Task: estimate the r2SCAN+rVV10 result for Rb2Na2BaBi2 [R-3m].
Answer: mean Bader basin volume (Rb) 34.0 Å³, mean Bader basin volume (Na) 11.9 Å³, mean Bader basin volume (Ba) 32.6 Å³ and mean Bader basin volume (Bi) 71.7 Å³

Task: estimate the r2SCAN+rVV10 shifted to the HSE06 gap result for C8H12ClN3O3S [P21].
Answer: refractive index at long wavelengths 1.75, electronic permittivity 3.07, refractive index at 589 nm 1.79, birefringence at long wavelengths 0.220, birefringence at 589 nm 0.255 and Abbe number 27